Simulation summary

compound & symmetry & case & theory & remark & CBM depth below vacuum [eV] \\
\hline
Ba$_2$CoB$_2$O$_6$(010) surface & C2/m & 7.9 Å film & DFT-r2SCAN & not the ground state & 2.7 \\